{"formula": "Hf₀.₂₅Zr₀.₇₅O₂ (polar orthorhombic Pca2₁) doped with La on 12.5% of the cation sublattice and charge-balanced by vacancies on 3.12% of O sites", "case": "fully relaxed, one Zr₂₁Hf₇La₄O₆₂ special quasirandom structure (SQS), single-domain, x_1 along the long axis and x_3 along P, with P referenced to fluorite", "xc": "r2SCAN+rVV10", "remark": "not checked against measurements; the polar phase is strongly distorted", "piezoelectric coefficient e33 [C/m²]": -0.56, "piezoelectric coefficient e31 [C/m²]": -0.20, "piezoelectric coefficient e32 [C/m²]": -0.72, "piezoelectric coefficient e15 [C/m²]": 0.12, "piezoelectric coefficient e24 [C/m²]": 0.62}